Calculated properties

RuAl [Pm-3m], dissolved Ni, rich limits set by the pure elements or spontaneous vacancies, ignoring other compounds; optB86b-vdW on r2SCAN geometries (remark: the same calculation in r2SCAN missed its lab check); activation energy for Ru-vacancy-mediated diffusion at equilibrium under Ru-rich conditions, referenced to the most stable site 3.86 eV; equilibrium activation energy for diffusion by the Ru vacancy mechanism, relative to its most stable site (Al-rich limit) 2.61 eV